Computed values

the reaction MoCl5* → MoCl4* + Cl* on Si-terminated tetragonal MoSi2(112) precovered with 5.6 I per nm², 1.24 nm² cell | harmonic transition-state theory on RPBE//rev-vdW-DF2 (remark: the surface itself rearranges; the layer rearranges into a higher form than its reference, and a lower one may exist; the search may have missed a lower arrangement of the layer; any barrier to entering the layer is left out) | log10(reaction probability per collision from the gas) at 300 °C, site blocking by the layer ignored -24.3
CH₃CH₂OH(ads) → CH₂CH₂OH(ads) + H(ads) on Mo(110) at a C₆H₆ precoverage of 1.7 nm⁻², 1.75 nm² cell | harmonic transition-state theory on RPBE//rev-vdW-DF2 (remark: any barrier to entering the layer is left out) | log10(reaction probability per collision from the gas) at 300 °C, site blocking by the layer ignored -12.9
elementary step Si₃H₈(ads) → SiH₃SiH₂SiH₂(ads) + H(ads) on CH₂CHCH₂-precovered (2.9 nm⁻²) δ-Ni₂Si(100) with Ni termination, indexed in the b < a < c setting, 1.05 nm² cell | harmonic transition-state theory on rev-vdW-DF2 (remark: this method missed its lab check on clean surfaces' barriers; the layer rearranges into a higher form than its reference, and a lower one may exist) | log10(reaction probability per collision from the gas) at 300 °C, site blocking by the layer ignored 0.0
IrF₆(ad) → IrF₅(ad) + F(ad) on Al/Ir-terminated IrAl(110) precovered with 3.9 × 10¹⁴ Al atoms/cm², 1.02 nm² cell | harmonic transition-state theory on optB88-vdW//rev-vdW-DF2 (remark: the same calculation in rev-vdW-DF2 missed its lab check on clean surfaces' barriers; only an estimate, as no saddle converged; may be too fast, as any rise to the separated fragments isn't counted) | base-10 logarithm of the reactive sticking coefficient at 300 °C 0.0
step CH₃CH₂OH* → CH₃CH₂O* + H* on p-cymene-precovered Ru(0001) (0.6 p-cymene/nm²), 1.59 nm² cell, cymene: p-cymene | harmonic transition-state theory on rev-vdW-DF2 (remark: this method missed its lab check on clean surfaces' barriers; any barrier to entering the layer is left out) | log10(reaction probability per collision from the gas) at 300 °C, site blocking by the layer ignored -0.4
reaction Co(EtCp)2* → Co(cyclo[C(CHCH3)CHCHCHCH])(EtCp)* + H* on Si-terminated CoSi2(111) precovered with 2.7 N(CH3)2 per nm², 1.49 nm² cell | harmonic transition-state theory on RPBE//rev-vdW-DF2 (remark: may be too fast, as any rise to the separated fragments isn't counted) | log10(reaction probability per collision from the gas) at 300 °C, site blocking by the layer ignored -21.0
dissociation of adsorbed SiH₃N(CH₃)₂ into adsorbed N(CH₃)₂ and SiH₃ on the Si-terminated (111) surface of C54 TiSi₂ carrying 17.6 Ti atoms per nm², 1.36 nm² cell | harmonic transition-state theory on optB88-vdW//rev-vdW-DF2 (remark: the same calculation in rev-vdW-DF2 missed its lab check on clean surfaces' barriers; the program warned about an electronic state; may be too fast, as any rise to the separated fragments isn't counted) | base-10 logarithm of the reactive sticking coefficient at 300 °C 0.0
dissociation of adsorbed Co(CH₂CHCH₂)(CO)₃ into adsorbed Co(CH₂CHCH)(CO)₃ and H on CH₂CHCH₂-precovered Co/Si-terminated CoSi(100) (2.6 CH₂CHCH₂/nm²), 1.56 nm² cell | harmonic transition-state theory on RPBE//rev-vdW-DF2 (remark: any barrier to entering the layer is left out; may be too fast, as any rise to the separated fragments isn't counted) | log10(reaction probability per collision from the gas) at 300 °C, site blocking by the layer ignored -19.3
reaction Ni(tmeda)Cl2* → NiCl2* + tmeda* on Al/Ni-terminated NiAl(110) precovered with 6.1 Cl per nm², 1.64 nm² cell, tmeda: tetramethylethylenediamine | harmonic transition-state theory on r2SCAN+rVV10//rev-vdW-DF2 (remark: the same calculation in rev-vdW-DF2 missed its lab check on clean surfaces' barriers; the barrier may be too high, as the path starts above the reactants' lowest state; the search may have missed a lower arrangement of the layer; the path may rise further; any barrier to entering the layer is left out; only an estimate, as no saddle converged; may be too fast, as any rise to the separated fragments isn't counted; may be bound too weakly, as this method favours another spin) | log10(reaction probability per collision from the gas) at 300 °C, site blocking by the layer ignored 0.0
the reaction N2H4* → 2 NH2* on Rh(111) precovered with 1.3 hfac per nm², 1.57 nm² cell, hfac: hexafluoroacetylacetonate | harmonic transition-state theory on optB88-vdW//rev-vdW-DF2 (remark: the same calculation in rev-vdW-DF2 missed its lab check on clean surfaces' barriers; any barrier to entering the layer is left out) | log10(reaction probability per collision from the gas) at 300 °C, site blocking by the layer ignored 0.0
the reaction SiH3N(CH3)2* → SiH2N(CH3)2* + H* on Si-terminated Mo3Si(110) precovered with 17.7 Mo per nm², 1.35 nm² cell | harmonic transition-state theory on RPBE//rev-vdW-DF2 (remark: the saddle is mainly another motion than the bond's breaking; may be too fast, as any rise to the separated fragments isn't counted) | base-10 logarithm of the reactive sticking coefficient at 300 °C 0.0
the reaction CH3CH2I* → CH3CHI* + H* on Ir(111) precovered with 1.9 (MeCp) per nm², 1.61 nm² cell | harmonic transition-state theory on rev-vdW-DF2 (remark: this method missed its lab check on clean surfaces' barriers; the barrier may be too high, as the path starts above the reactants' lowest state; any barrier to entering the layer is left out) | log10(reaction probability per collision from the gas) at 300 °C, site blocking by the layer ignored -4.3
the reaction SiCl4* → SiCl3* + Cl* on Si-terminated tetragonal WSi2(112) precovered with 6.4 Br per nm², 1.24 nm² cell | harmonic transition-state theory on rev-vdW-DF2 (remark: this method missed its lab check on clean surfaces' barriers; the layer has a lower arrangement that the search missed; the surface itself rearranges; counts from the reactant's rearranged layer; the top may be too high, as its layer is in a higher form than the reactant's; may be too fast, as any rise to the separated fragments isn't counted) | log10(reaction probability per collision from the gas) at 300 °C, site blocking by the layer ignored -17.8
reaction AlH3(N(CH3)3)* → AlH2(N(CH3)3)* + H* on Al-terminated θ-CuAl2(001) precovered with 2.2 hfac per nm², 1.83 nm² cell, hfac: hexafluoroacetylacetonate | harmonic transition-state theory on r2SCAN+rVV10//rev-vdW-DF2 (remark: the same calculation in rev-vdW-DF2 missed its lab check on clean surfaces' barriers; the layer has a lower arrangement that the search missed; counts from the reactant's rearranged layer; the top may be too high, as its layer is in a higher form than the reactant's; the search may have missed a lower arrangement of the layer; may be too fast, as any rise to the separated fragments isn't counted) | log10(reaction probability per collision from the gas) at 300 °C, site blocking by the layer ignored 0.0
reaction TiF4* → TiF3* + F* on Al-terminated γ-TiAl(110) precovered with 6.6 C2H5 per nm², 1.37 nm² cell | harmonic transition-state theory on optB88-vdW//rev-vdW-DF2 (remark: the same calculation in rev-vdW-DF2 missed its lab check on clean surfaces' barriers; the surface itself rearranges; the layer rearranges into a higher form than its reference, and a lower one may exist; may include a further rebuilding of the surface; any barrier to entering the layer is left out; may be too fast, as any rise to the separated fragments isn't counted) | log10(reaction probability per collision from the gas) at 300 °C, site blocking by the layer ignored -5.0
the reaction Ru(C6H6)(chd)* → Ru(C6H6)* + chd* on Al-terminated RuAl(100) precovered with 22.3 Ru per nm², 1.61 nm² cell, chd: 1,3-cyclohexadiene | harmonic transition-state theory on RPBE//rev-vdW-DF2 (remark: the search may have missed a lower arrangement of the layer; no saddle, and the path may rise further; may be too fast, as any rise to the separated fragments isn't counted) | base-10 logarithm of the reactive sticking coefficient at 300 °C 0.0
the reaction BH2N(C(CH3)(NCH3))(CH3)* → BHN(C(CH3)(NCH3))(CH3)* + H* on Ni(111) | harmonic transition-state theory on RPBE//rev-vdW-DF2 | base-10 logarithm of the reactive sticking coefficient at 300 °C -2.2
reaction Pt(CH3)2(CO)2* → Pt(CH3)2(CO)* + CO* on Si-terminated PtSi(011) (axes b < a < c) precovered with 5.7 I per nm², 1.58 nm² cell | harmonic transition-state theory on rev-vdW-DF2 (remark: this method missed its lab check on clean surfaces' barriers; the barrier may be too high, as the path starts above the reactants' lowest state; no saddle was found on the path; may be too fast, as any rise to the separated fragments isn't counted) | log10(reaction probability per collision from the gas) at 300 °C, site blocking by the layer ignored -7.1
dissociation of adsorbed SiH₂I₂ into adsorbed SiH₂I and I on CO-precovered Ni/Si-terminated NiSi(111) (8.6 CO/nm²), 1.16 nm² cell | harmonic transition-state theory on RPBE//rev-vdW-DF2 (remark: the layer rearranges into a higher form than its reference, and a lower one may exist) | log10(reaction probability per collision from the gas) at 300 °C, site blocking by the layer ignored -31.6
dissociation of adsorbed AlI₃ into adsorbed AlI₂ and I on the Br-covered, Al-terminated Al₃Ti(110) surface (8.6 Br nm⁻²), 1.4 nm² cell | harmonic transition-state theory on r2SCAN+rVV10//rev-vdW-DF2 (remark: the same calculation in rev-vdW-DF2 missed its lab check on clean surfaces' barriers; the layer has a lower arrangement that the search missed; the surface itself rearranges; counts from the reactant's rearranged layer; the top may be too high, as its layer is in a higher form than the reactant's; may include a further rebuilding of the surface; may be too fast, as any rise to the separated fragments isn't counted) | log10(reaction probability per collision from the gas) at 300 °C, site blocking by the layer ignored -11.4
the reaction NH3* → NH2* + H* on Si-terminated TaSi2(10-12) precovered with 7.9 N per nm², 1.53 nm² cell | harmonic transition-state theory on RPBE//rev-vdW-DF2 (remark: the barrier may be too high, as the path starts above the reactants' lowest state; the surface itself rearranges; the layer rearranges into a higher form than its reference, and a lower one may exist; the search may have missed a lower arrangement of the layer; may include a further rebuilding of the surface; any barrier to entering the layer is left out) | log10(reaction probability per collision from the gas) at 300 °C, site blocking by the layer ignored -6.1
the reaction Si2H6* → SiH3SiH2* + H* on Si-terminated NbSi2(10-12) precovered with 9.1 Cl per nm², 1.53 nm² cell | harmonic transition-state theory on optB88-vdW//rev-vdW-DF2 (remark: the same calculation in rev-vdW-DF2 missed its lab check on clean surfaces' barriers; the layer has a lower arrangement that the search missed; the surface itself rearranges; counts from the reactant's rearranged layer; the top may be too high, as its layer is in a higher form than the reactant's; the search may have missed a lower arrangement of the layer; may include a further rebuilding of the surface; the barrier may be far too high, as the top wasn't joined to the reactant; getting through the layer probably has a higher barrier; no saddle, as the path falls straight to the products) | log10(reaction probability per collision from the gas) at 300 °C, site blocking by the layer ignored -11.1